Simulation summary

We ran r2SCAN molecular dynamics on the recoil ejection of HfF from the surface of hydroxylated monoclinic HfO2(001), with 7.6 bridging OH per nm², then modified (added HF: 5.7 per nm²) (kick along the outward normal to the group HfF as a whole, which has 5 Hf-O and 1 Hf-F bonds to the surface and whose Hf lies 1.93 Å below the highest atom, 1.06 nm² cell at 0 K, one trajectory after a recoil of 13.02 eV, the departing fragment being the kicked atoms with any ligands that hung on them, less any that have broken away) (remark: may be off, as the trajectory didn't conserve energy well) and found that its μ of the departing fragment within its integration spheres at 14.8 fs is 0.00 μ_B, its μ of the departing fragment within its integration spheres at 31.3 fs is 0.00 μ_B, its μ of the departing fragment within its integration spheres at 50.8 fs is 0.00 μ_B, its μ of the departing fragment within its integration spheres at 73.3 fs is 0.00 μ_B, its μ of the departing fragment within its integration spheres at 103.3 fs is 0.00 μ_B and its μ of the departing fragment within its integration spheres at 148.3 fs is 0.00 μ_B.